revPBE predicts that Bi (space group Im-3m) (remark: doubtful) has an average DOS within approximately ±0.4 eV of the Fermi level of 0.612 states/eV per atom.
r2SCAN+rVV10 predicts that a neutral Se vacancy (next to 3 Ta) in TaWS2Se2 (space group P3m1) (24-atom cell) has an average DOS within approximately ±0.4 eV of the Fermi level of 0.193 states/eV per atom.
PBEsol gives a neutral Ti vacancy defect (site 1 of 3) in MoTi3Si4 (space group Pmmm, orthorhombic) (-1.5% biaxial epitaxial strain on (010) (ordered-phase indexing), 32-atom simulation cell) an average DOS within approximately ±0.4 eV of the Fermi level of 0.605 states/eV per atom.
r2SCAN predicts that a neutral C vacancy defect in Nb2CAs MAX phase (32-atom supercell) has an average DOS within approximately ±0.4 eV of the Fermi level of 0.333 states/eV per atom.
PBEsol gives fluorite-type CoSi2 (space group Fm-3m) an average DOS within approximately ±0.4 eV of the Fermi level of 0.353 states/eV per atom.
PBEsol gives a neutral Ag-on-Te antisite in InAgSTe (space group R3m, rhombohedral) (28-atom supercell) an average DOS within approximately ±0.4 eV of the Fermi level of 0.325 states/eV per atom.
PBE predicts that a Hf dopant on a Nb site in MoW2Nb (space group P2/m, monoclinic) (with 25% hafnium and +1% equibiaxial strain parallel to (001) in the ordered crystal's frame) has an average DOS within approximately ±0.4 eV of the Fermi level of 0.486 states/eV per atom.
PBE predicts that Cu substituting for Ir in LaIr2 (space group Fd-3m) (6.25% Cu) (remark: doubtful: the average over energy may be far from the value at the Fermi level itself, and can even change the other way) has an average DOS within approximately ±0.4 eV of the Fermi level of 0.689 states/eV per atom.
rVV10 gives a neutral Cu vacancy defect in vulcanite copper(II) telluride (space group Pmmn, orthorhombic) (32-atom supercell) an average DOS within approximately ±0.4 eV of the Fermi level of 0.481 states/eV per atom.
LDA gives a neutral Ta vacancy defect (next to 4 As and 2 P) in ordered TaAs0.5P0.5 (space group Imm2, orthorhombic) (36-atom supercell) an average DOS within approximately ±0.4 eV of the Fermi level of 0.383 states/eV per atom.
PBEsol predicts that a B dopant on a C site (site 1 of 2) in Si3CGe2 (space group Cm, monoclinic) (site fraction 1/6) has an average DOS within approximately ±0.4 eV of the Fermi level of 0.095 states/eV per atom.
PBEsol predicts that a neutral B interstitial defect in Al2Zr5C3 (space group C2/m, monoclinic) (30-atom supercell) has an average DOS within approximately ±0.4 eV of the Fermi level of 0.303 states/eV per atom.
PBE gives W substituting for Ta in VTaC2 (space group P4/mmm) (1 in 8) an average DOS within approximately ±0.4 eV of the Fermi level of 0.524 states/eV per atom.
AM05 gives Ga substituting for Si (site 2 of 2) in NbSiC2 (space group P3m1) (25% Ga) an average DOS within approximately ±0.4 eV of the Fermi level of 0.282 states/eV per atom.
PBE+D3(BJ) gives a neutral Nb-on-Se antisite (site 2 of 4) in W3NbSe8 (space group Pmm2, orthorhombic) (24-atom supercell) an average DOS within approximately ±0.4 eV of the Fermi level of 0.191 states/eV per atom.
vdW-DF predicts that Y3LaSe4 (space group Pm-3m, cubic) has an average DOS within approximately ±0.4 eV of the Fermi level of 0.581 states/eV per atom, an ω_max(Γ) of the simulation cell of 207.6 1/cm and a ΔH_mix relative to LaSe (Fm-3m) and YSe (Fm-3m) of 35.43 meV atom⁻¹.
PBEsol gives a neutral Nb-on-Ta antisite in ordered Ta0.4Nb0.6N (space group P-6m2, hexagonal) (40-atom supercell) an average DOS within approximately ±0.4 eV of the Fermi level of 0.105 states/eV per atom.
PBEsol gives a neutral Au vacancy defect in SnAuY (space group P63mc, hexagonal) (36-atom supercell) an average DOS within approximately ±0.4 eV of the Fermi level of 0.204 states/eV per atom.
rev-vdW-DF2 gives Fe substituting for Ni in PtNiTe2 (space group R3m) (under +1% of biaxial strain in the (0001) plane, 14.3% Fe) an average DOS within approximately ±0.4 eV of the Fermi level of 0.577 states/eV per atom, a spin polarization near the Fermi level of -8.87 %, a M_tot per cell of 2.445 μB and a maximum site-projected spin moment of 2.342 μB.
PBE gives ReTe2 (space group Pa-3) (remark: doubtful) an average DOS within approximately ±0.4 eV of the Fermi level of 0.994 states/eV per atom.
BLYP predicts that InGa2As2Sb (space group P3m1) has an average DOS within approximately ±0.4 eV of the Fermi level of 0.067 states/eV per atom.
LDA predicts that an Al dopant on a Si site (site 1 of 4) in ordered Zr0.25Ti0.75Si (space group Pm, monoclinic) (Al doping level: 12.5%) has an average DOS within approximately ±0.4 eV of the Fermi level of 0.423 states/eV per atom.
PBEsol predicts that Fe2MnSi (space group Fm-3m, cubic) (remark: doubtful: the average over energy may be far from the value at the Fermi level itself, and can even change the other way) has an average DOS within approximately ±0.4 eV of the Fermi level of 0.821 states/eV per atom.
LAK gives a neutral C vacancy defect (next to 3 Hf and 3 Ti) in Hf2Ti3C2N3 (space group R3m, rhombohedral) (40-atom supercell) an average DOS within approximately ±0.4 eV of the Fermi level of 0.327 states/eV per atom.
PBE gives TlPt5Si (space group P4/mmm, tetragonal) (with +2.25% equibiaxial strain parallel to (001) in the ordered crystal's frame) an average DOS within approximately ±0.4 eV of the Fermi level of 0.455 states/eV per atom.
PBEsol predicts that neutral interstitial Te in Nb5Te4 (space group I4/m, tetragonal) (27-atom supercell) has an average DOS within approximately ±0.4 eV of the Fermi level of 0.635 states/eV per atom.
PBE+D3(BJ) gives iridium ditelluride (space group C2/m, monoclinic) (biaxially strained by +0.75% in the (11-20) plane) an average DOS within approximately ±0.4 eV of the Fermi level of 0.531 states/eV per atom.
PBEsol predicts that ordered Si0.5Sn0.5 (space group Cm, monoclinic) has an average DOS within approximately ±0.4 eV of the Fermi level of 0.117 states/eV per atom.
rev-vdW-DF2 predicts that neutral interstitial Nb in WNbTe4 (space group P-6m2, hexagonal) (24-atom supercell) has an average DOS within approximately ±0.4 eV of the Fermi level of 0.552 states/eV per atom.
PBE+D3(BJ) gives a Te dopant on a Se site in WNbS2Se2 (space group P-6m2, hexagonal) (site fraction 1/8) (remark: doubtful) an average DOS within approximately ±0.4 eV of the Fermi level of 0.438 states/eV per atom.
PBEsol predicts that an Al dopant on a Ni site in NiBaS2 (space group P4/nmm, tetragonal) (Al doping level: 12.5%) has an average DOS within approximately ±0.4 eV of the Fermi level of 0.502 states/eV per atom and a spin polarization near the Fermi level of -2.39 %.
PBE gives a neutral Te-on-Se antisite (site 4 of 6) in HfTaSe3Te (space group Pm) (24-atom cell) an average DOS within approximately ±0.4 eV of the Fermi level of 0.418 states/eV per atom.